Calculated properties

1. ordered Ta0.5Nb0.5C (#166), neutral interstitial N atom, 32-atom cell, chemical potentials of the pure elements: PET-OMat-S (machine-learned potential) formation energy 3.63 eV
2. PtCuAl4 (R-3m), neutral C interstitial, 24-atom cell, from the pure elements: r2SCAN formation energy 2.40 eV